First-principles data

a free-standing (011) film of 8 cation layers cut from polar orthorhombic (Pca21) Hf0.5Zr0.5O2, polar axis c, Hf and Zr in alternate planes, with 1 HF taken up on each face per 37 Å² cell by one-shot HSE06 on r²SCAN+rVV10 orbitals and geometries (remark: not checked against measurements; it may have no barrier to the lower form; sensitive to the arrangement of H; only metastable; the k-mesh can miss a band edge) => electron affinity (from the bulk band edge, polarization's positive face) 1.98 eV, electron affinity (from the bulk band edge, polarization's negative face) 3.91 eV